Computed values

With HSE06, we obtain for MoPO4 [Cmcm] a theoretical minimum direct band gap of 3.31 eV. With HSE06, we obtain for BeN4W2 [R3m] a theoretical minimum direct band gap of 1.32 eV.